Calculated properties

1. Mn3Cu5 (P2/m), on the lattice of Mn3Pd5: DFT (PBEsol) magnetic moment 0.0 μB per atom
2. Ir5Ni4 (I4/mmm): r2SCAN meta-GGA magnetic moment 0.6 μB per atom
3. TlCoCl3 (P63/mmc), spins up-up-down-down: HSE06 hybrid DFT magnetic moment 0.0 μB per atom
4. FeRh3Al2 (#123): vdW-DF-cx+SOC magnetic moment 0.7 μB per atom
5. MoP2 (molybdenum diphosphide) (#205): PBEsol+SOC magnetic moment 0.7 μB per atom
6. Ba2YFe3O8 (P4/mmm): r2SCAN meta-GGA magnetic moment 1.0 μB per atom
7. MnAu3Ga (P21/m), spins ferromagnetic: r2SCAN meta-GGA magnetic moment 0.9 μB per atom
8. Cu2CrSiSe4 (#31): vdW-DF2 magnetic moment 0.5 μB per atom
9. Rb2MnBr4 (Fmmm), -2% uniaxial strain along [001]: optPBE-vdW magnetic moment 0.0 μB per atom
10. URhIn (P-62m): LDA+SOC magnetic moment 0.4 μB per atom
11. Ti3IrCo2 (#164), +3% uniaxial strain along [1-100], other dimensions held: DFT (PBEsol) magnetic moment 0.4 μB per atom
12. W2VS4Se2 (#156), spins alternating (10-10) planes: r2SCAN+D3(BJ) magnetic moment 0.0 μB per atom
13. Nb7Co (#229): r2SCAN-L magnetic moment 0.1 μB per atom
14. CrPt2In (#123), +1.2% biaxial strain in the (001) plane: MN15-L magnetic moment 0.0 μB per atom
15. cubic SrMn7O12, -3% biaxial strain in the (001) plane, other dimensions held: DFT (PBEsol) (remark: doubtful: two programs disagree under PBEsol) magnetic moment 1.2 μB per atom
16. CaMn2P2 (I4/mmm), -1% biaxial strain in the (001) plane: DFT-LDA magnetic moment 0.4 μB per atom
17. Ru2Co3Rh (#25): MS1 magnetic moment 1.1 μB per atom
18. MnCu5P (P4/mmm): r2SCAN meta-GGA magnetic moment 0.7 μB per atom
19. VFeCoGa (#216): WC magnetic moment 0.2 μB per atom
20. Cs2ReF6 (cesium hexafluororhenate(IV)) (#164), +1.5% biaxial strain in the (0001) plane: B3LYP magnetic moment 0.3 μB per atom
21. PtMnPb2O6 (#148): HSE06 hybrid DFT magnetic moment 0.3 μB per atom
22. NpAsTe (#129), +3% uniaxial strain along [001]: BEEF-vdW magnetic moment 1.2 μB per atom
23. W2FeB2 (#127): PBEsol+SOC magnetic moment 0.3 μB per atom
24. PbVS3 (Cmc21): HSE03 magnetic moment 0.2 μB per atom